Calculations on BaAlInPo4 [P4222] with WC (remark: doubtful: it includes the strain energy of another functional's geometry) yield an energy relative to the I222 order of 2.020 meV/atom.
With PBEsol, we obtain for RbKMgSnTe4 [No. 93] an energy relative to the I222 order of 50.81 meV/atom and a hole mass (harmonic mean over directions) of 0.738 m_e.